formula; case; method; remark; result
symmetric [010] tilt grain boundary on the (301) plane in rutile TiO₂; -; DFT-HSE06; "not checked against measurements; may depend on the cell's size"; GBE (grain boundary energy) 0.162 J/m²
H at the coincidence interface of Ir(111) with Ti-terminated TiN(111); one solute atom per 1.02 nm², matched at 16:13 surface cells, rotated by 13.9°, TiN strained by 0.8% and 0.8%; DFT-r2SCAN; "not checked against measurements; an idealized interface, with no sites tried inside the TiN"; E_seg,min (from a bulk Ir interstitial site, negative if bound) -0.81 eV